{"formula": "4H-SiC (P63mc) doped with 7.6×10²⁰ cm⁻³ Ti (1.56% of the Si sublattice)", "case": "periodic array of neutral dopants, site beside 4 C (quasi-cubic), at the undoped r2SCAN lattice, site symmetry 3m, no spin-orbit coupling", "xc": "r2SCAN", "remark": "not checked against measurements; another form is close in energy, and other methods may prefer it", "energy of the lowest split conduction-band-edge level in the doped crystal relative to the undoped edge [eV]": -0.081, "spectral weight carried by the lowest level arising from the conduction-band-edge splitting [%]": 51, "change in energy on doping of the second-lowest level arising from the conduction band edge splitting [eV]": 0.001, "spectral weight of the second-lowest sublevel of the split CBM [%]": 35, "doping-induced conduction band edge shift ΔE_c for the third split level from the bottom [eV]": 0.219, "spectral weight of the third-lowest component of the split conduction band edge [%]": 8}
{"formula": "reaction Si(OH)3-SiH2BH3⁻ + HF2⁻ in water that cleaves the Si-Si bond (cluster model of B-doped silicon)", "case": "3 further explicit waters, etchant at 1 mol/L, associative path", "xc": "ωB97M-V/SMD//B3LYP-D4", "remark": "this method missed its lab check; the change with temperature is unreliable; continuum solvation is poor at so high a charge", "effective activation Gibbs energy at 80 °C (maximum rise above the lowest preceding minimum, reactants included) [kJ/mol]": 136.6, "log10 of the Eyring rate constant per bond (s⁻¹) at 80 °C and 1 M etchant": -7.3}